First-principles data

wurtzite AlN with B on 4.17% of the cation sites and Y on 4.17% of the cation sites, stress-free, one quasi-random Al44B2Y2N48 cell; LDA (remark: the same calculation in r2SCAN+rVV10 missed its lab check); optical dielectric constant normal to the c-axis 4.67; ε∞ parallel to c 4.85
wurtzite AlN with Lu on 4.17% of the cation sites, stress-free, one quasi-random Al46Lu2N48 cell; HSE06 (remark: the same calculation in r2SCAN+rVV10 missed its lab check); optical dielectric constant normal to the c-axis 4.23; ε∞ parallel to c 4.40